Tb3Co2Ge3 (space group Cmcm, #63); DFT (r2SCAN); shear modulus G: 64 GPa; Young's modulus (Y): 158 GPa
In2HfS3 (space group P21/m, #11), start: r²SCAN; GW (G0W0 from r2SCAN); computed Eg: 0.7 eV
Ga2GeTe (space group I-42d, #122); Boltzmann equation in r2SCAN; coherence fraction κC/(κP + κC) at 300 K from r2SCAN BTE calculations: 2.00 %; r2SCAN Boltzmann-transport lattice thermal conductivity anisotropy (highest/lowest direction) at 300 K: 1.10; 300 K lattice thermal conductivity (LTC) in the lowest-κ direction from r2SCAN Boltzmann transport calculations: 9.20 W/(m·K); average phonon linewidth-to-frequency ratio at 300 K from the Boltzmann transport equation with r2SCAN: 0.90 %; directionally averaged lattice contribution to the thermal conductivity at 300 K (DFT, r2SCAN): 9.8 W/(m·K)
Cd2ZnS3 (space group Imm2, #44), temperature: 300, mass of: S, mass: 79.0; Boltzmann equation in the hybrid HSE06, with S's mass set to 79; average κL at 300 K (HSE06 BTE, one element's mass modified): 8.29 W/(m·K); lattice thermal conductivity along the most conductive direction at 300 K from the Boltzmann transport equation (HSE06, atomic mass of one element changed): 8.64 W/(m·K); HSE06 Boltzmann-transport lattice thermal conductivity κl along the poorest-conducting direction at 300 K after mass substitution on one element: 7.90 W/(m·K); ratio of maximum to minimum directional lattice thermal conductivity at 300 K from the Boltzmann transport equation with HSE06 and a modified atomic mass for one element: 1.09; HSE06-BTE mean phonon thermal conductivity κph at 300 K with no isotope disorder and the mass of one element substituted: 8.43 W/(m·K); HSE06-BTE average phonon linewidth normalized by frequency at 300 K with mass substitution on one element: 1.42 %
CaOsSi2 (space group P21/m, #11); Ziman's formula (on r2SCAN's electron-phonon coupling, with PBEsol's spin-orbit correction); relative increase in electron-phonon resistivity with temperature at 300 K in r²SCAN (spin-orbit correction included, if any): 0.375 % per K
RhSb2 (space group P-1, #2); r2SCAN+D4; D_calc: 8.33 g/cc; energy relative to competing phases: 192 meV atom⁻¹; density of states at the Fermi energy: 0.19 per eV per atom [observed: RhSb2 (P21/c): density 8.89 g/cm³ (X-ray)]
LiAgAl2Se4 (space group I-4); Boltzmann equation in r2SCAN; r2SCAN coherence fraction κC/(κP + κC) at 300 K: 4.16 %; r2SCAN Boltzmann-transport lattice thermal conductivity anisotropy (highest/lowest direction) at 300 K: 1.09; 300 K lattice thermal conductivity (LTC) in the lowest-κ direction from r2SCAN Boltzmann transport calculations: 2.27 W/(m·K); r2SCAN average phonon linewidth-to-frequency ratio at 300 K: 2.6 %; r2SCAN BTE lattice thermal conductivity at 300 K, averaged over x, y and z: 2.41 W/(m·K)
Hg2GeSiP4 (space group I-4, #82), gap: HSE06, wavelength: 589, thickness: 500; r2SCAN with independent particles and HSE06's gap, at long wavelengths; independent-particle refractive index in the long-wavelength limit: 3.432; Δn(ω→0) in the IPA: 0.044
ordered Mg0.4Cd0.6Se (space group Cmc21, #36), temperature: 300; r2SCAN+rVV10; max. principal κL (300 K, BTE, r2SCAN): 4.19 W/(m·K); Tr(κL)/3 of the isotopically pure material at 300 K (BTE, r2SCAN functional): 3.60 W/(m·K); four-phonon scattering fraction for heat-carrying modes at 300 K from the Boltzmann transport equation with r2SCAN: 18.4 %; thermal-conductivity-weighted median phonon mean free path at 300 K from r2SCAN BTE calculations: 78.6 nm; r2SCAN-BTE κl ∥ a at 300 K: 4.19 W/(m·K); component of the lattice thermal conductivity tensor along b at 300 K (DFT-r2SCAN, BTE): 2.73 W/(m·K)
AcGe2 (space group I41/amd, #141); DFT (r2SCAN); volume per atom: 26 A^3/atom
ZnAlAsSe (space group R3m, #160); G0W0 from r2SCAN (with r2SCAN's spin-orbit coupling added); computed minimum direct band gap (G0W0+SOC): 2.66 eV; computed minimum direct gap minus fundamental gap from G0W0 with spin-orbit coupling: 0.00 eV
filled skutterudite SrFe4Sb12, without spin polarization; DFT (r2SCAN); E_form: -0.1 eV per atom
Ti3Zn2O (space group P4132, #213); DFT (r2SCAN); D_calc: 6.11 g/cc; energy relative to competing phases: -7 meV atom⁻¹; cohesion energy: 4.45 eV per atom; density of states at the Fermi energy: 0.64 per eV per atom
ordered ZnTe0.25S0.75 (space group Pmn21, #31); hybrid DFT (HSE06); computed minimum direct band gap: 2.91 eV
LiMoS2 (space group P-1, #2), (1 0 0) face; DFT (r2SCAN); surface energy σ: 0.5 J m-2
Ru3Os (space group P63/mmc, #194); DFT (r2SCAN); r.m.s. velocity on the Fermi surface: 6.69 10⁵ m/s; unscreened plasma frequency along a: 7.63 eV; b-axis plasma frequency: 7.63 eV; plasma energy along the c direction: 6.60 eV
Mg2CdO3 (space group Immm); hybrid DFT (HSE06); computed minimum direct band gap: 4.16 eV
Ti5Ir (space group Cmmm, #65); r2SCAN+D4; CIELAB chroma C*ab: 6; CIELAB lightness: 78; colour coordinate a*: 2; yellowness (b*): 5; lowest principal plasma energy: 2.60 eV; second-highest principal plasma energy divided by the highest: 0.85
Pr4N3 (space group R-3m); DFT (PBEsol); E_form: -1.2 eV per atom
Sc2AsSe (space group P63/mmc, #194); isotropic Eliashberg theory in r2SCAN; Tc obtained from the isotropic Eliashberg equations with the r²SCAN functional: 0.0 K
Cd3Ga2Te6 (space group C2, #5); DFT (r2SCAN); max. principal κL (300 K, BTE, r2SCAN): 2.95 W/(m·K)
Na6Ni3MnSb2O12 (space group P2, #3); r2SCAN+U; volume per atom: 11 A^3/atom
HfW2O8 (space group C2/c, #15); r2SCAN+rVV10; D_calc: 8.12 g/cc; energy relative to competing phases: 34 meV atom⁻¹; cohesion energy: 6.91 eV per atom
YGaS3 (space group Cmc21, #36); r2SCAN+rVV10; E_form: -1.6 eV per atom